| Crystal | Symmetry | Case | Functional | Calculated band gap [eV] |
|---|---|---|---|---|
| AuSrAs (11-20) surface | P-6m2, hexagonal | 4.4-Å-thick slab | r²SCAN | 0.24 |
| ScY₂Mg | P4/mmm, tetragonal | - | PBEsol | 0.00 |
| PbBrI (110) surface | Pnma, orthorhombic | 10.0-Å-thick slab | HSEsol | 3.41 |
| Pt₂TaMg | - | (110) thin film, roughly 12 Å in thickness, outermost Mg sites occupied by In | HSE06 | 0.00 |
| Ca₆SeTe₅ | C2/m, monoclinic | - | r²SCAN | 1.99 |
| Al₂B₄AsP₃Sb₂ | Cm, monoclinic | - | HSE06 | 1.08 |
| Zr₃SOSe₃Te | Cm, monoclinic | - | r2SCAN+D3(BJ) | 0.00 |
| Zn₂Ag₆Au (001) surface | C2/m, monoclinic | 9.5-Å-thick slab | HISS | 0.00 |